Computed values

When the thallium mercury vanadium chloride TlHgVCl4 (space group P21/m) is calculated with r²SCAN+U+rVV10, the mean atoms-in-molecules (AIM) charge on Tl is 0.76 e, the mean atoms-in-molecules (AIM) charge on Hg is 0.06 e, the mean atoms-in-molecules (AIM) charge on V is 1.72 e and the mean atoms-in-molecules (AIM) charge on Cl is -0.63 e.

We ran r²SCAN+U on YbCoB5O10 (space group P21/c) and found that its mean atoms-in-molecules (AIM) charge on Yb is 2.26 e, its mean atoms-in-molecules (AIM) charge on Co is 1.46 e, its mean atoms-in-molecules (AIM) charge on B is 2.43 e and its mean atoms-in-molecules (AIM) charge on O is -1.59 e.